Computed values

Compound, Case, Method, Remark, Solute segregation energy to the energetically preferred site from a substitutional site in bulk HfO2 (negative if bound) [eV]
zirconium replacing Hf at the (011) twin boundary in monoclinic HfO2, "charge 0, one solute atom per 1.13 nm²", DFT-PBEsol, not checked against measurements, -0.07